Simulation summary

r²SCAN gives a (11-20)-oriented BaGe2B6 surface [R3m, #160] a surface energy γ of 1.75 J/m^2. r²SCAN gives a (11-24)-oriented HfBeGe surface [P63/mmc, #194] a surface energy γ of 1.85 J/m^2. r²SCAN gives a (111)-oriented DyMgPdAg surface [F-43m, #216] a surface energy γ of 1.18 J/m^2. r²SCAN+rVV10 gives the (110) surface of Rb6PdGe4Cl24 [Cm] a surface energy γ of 0.17 J/m^2.